## wurtzite GaN (space group P63mc), In on Ga's site next to Li on Ga's site, charge -1, spin 1/2, about Cs symmetry, nucleus: N with 2 Ga at 1.88 Å, 1 Li at 1.95 Å and 1 In at 2.08 Å, 3.24 Å from the atom with the most spin
HSE06 hybrid DFT results
isotropic ¹⁴N hyperfine coupling a: 4.94 MHz
axial ¹⁴N hyperfine coupling b (A∥ = a + 2b): 2.40 MHz
quadrupole coupling eQVzz/h of ¹⁴N: -1.74 MHz
field-gradient asymmetry η: 0.24
net spin on the atom (in its Voronoi cell): 0.045 electrons
net s spin on the atom (in its PAW sphere): 0.002 electrons

## Ir(MeCp)(cod) adsorbed on Ir(211) precovered with 5.5 H per nm², 1.82 nm² cell, cod: 1,5-cyclooctadiene
optB88-vdW//rev-vdW-DF2 results
remark: the same calculation in rev-vdW-DF2 missed its lab check on clean surfaces; an adsorbate's ring lies on the surface, and has nearly left its metal
adsorption energy (negative if bound): -3.03 eV

## gas-phase ligand exchange between MoO₂Br₂ and SiCl(CH₃)₃ to form MoO₂BrCl and SiBr(CH₃)₃
r2SCAN-D4//ωB97X-D3(BJ) results
remark: not checked against measurements
reaction enthalpy at 298 K: 8.2 kJ/mol

## aqueous species Au(NH₂OH)₂⁺, linear, singlet, ligand bound by 2 amine N, protonated at O on N ×2; ligand, in any protonation state: hydroxylamine
ωB97M-V/SMD//B3LYP-D4 with 12 explicit outer waters results
total intrinsic atomic orbital charge on the outer waters: 0.27 e

## near-interfacial O_i defect in an a-La₂O₃/a-SiO₂ stack, 2.0 Å into the amorphous SiO2 from interface 1, bonded to 1 La + 1 O + 1 Si at charge 0, bonded to 2 Si at charge -2
TASK results
remark: one site in one model; shallow levels aren't counted; includes a wider rearrangement of the stack
stable charge across the gap of amorphous La2O3: -2 e

## (0001) face of beta-Si₃N₄ bearing 6.0 chlorine atoms and 6.0 NH groups per square nanometer, etch step (*N)SiCl3 + HF(g) → *NH + SiCl3F(g) (HF breaking the last Si-N back bond; once the site has reacted with 2 HCl), 1.50 nm² cell
HSE06-D3(BJ)//r2SCAN+rVV10 with a CCSD(T) cluster correction results
remark: not checked against measurements; includes the strain of a crowded layer
adsorption energy before reaction (negative if bound): -0.18 eV
reaction energy (from the separated reactants to the separated products): -1.41 eV
reaction energy (from the separated reactants to the adsorbed products, before desorption): -1.98 eV
desorption energy of the gaseous product: 0.56 eV

## α-aluminum(III) oxide, Hf_{Al}–Si_{Al}, charge 0, C3 symmetry, atom: the defect's Si, with 3 O as neighbours
r2SCAN meta-GGA results
single-atom (Einstein) wavenumber (stiffest axis, with all other atoms held): 543 cm-1
single-atom (Einstein) wavenumber (middle axis, with all other atoms held): 533 cm-1
single-atom (Einstein) wavenumber (softest axis, with all other atoms held): 532 cm-1

## Si(100) (2×1) surface with two H per dimer, one on each dimer atom, reaction Si-H* + Sb(OEt)3 → Si-Sb(OEt)2* + EtOH (ligand exchange on a hydrogen-ended surface), 1.18 nm² cell
RPBE//r2SCAN+rVV10 results
remark: not checked against measurements
activation barrier (from the adsorbed state): 0.89 eV
transition-state energy (relative to the separated reactants): 1.43 eV
reverse barrier (from the adsorbed products): 0.22 eV